| Crystal | Space group | Case | Theory | Shortest B–S separation, defect charge -2 [Å] |
|---|---|---|---|---|
| 3R-MoS2 | R3m, rhombohedral | B in an interstitial position (B(i)) | r²SCAN+rVV10 | 1.71 |